{"formula": "amorphous InGaZnO4 of low density (5.53 g/cm³)", "case": "In atom (neighbours O at 2.10, 2.10, 2.13, 2.18 and 2.21 Å; nearest metal Ga at 2.91 Å; 4.75 Å from the defect) at an O vacancy (charge +1; the missing O was bonded to 2 In and 1 Ga; nearest metals In at 2.0 Å, Ga at 2.0 Å, In at 2.7 Å, Ga at 2.9 Å and Zn at 3.3 Å)", "xc": "HSE06 on r2SCAN geometries", "remark": "not checked against measurements; a learned potential made the glass; this method's Ga and In couplings were 30 to 70% too small in two measured radicals; the isotropic part lacks core polarization; this form is never the stable one in HSE06", "isotropic ¹¹⁵In hyperfine coupling [MHz]": 74.8, "principal ¹¹⁵In hyperfine value (smallest in size) [MHz]": 71.7, "principal ¹¹⁵In hyperfine value (middle in size) [MHz]": 71.7, "principal ¹¹⁵In hyperfine value (largest in size) [MHz]": 80.9}